Simulation summary

[HSE06 hybrid DFT] aluminium nitride (AlN), platinum atom occupying an aluminum lattice site, charge state 0, 3 unpaired spins: d_Pt–N (3 nearest N) = 2.08 Å, Pt–N stretching force constant for the 3 nearest N neighbors = 7.7 eV/Å², 4th shortest Pt–N interatomic distance = 2.10 Å, bond-stretching force constant k between Pt and its 4th closest N atom = 7.0 eV/Å²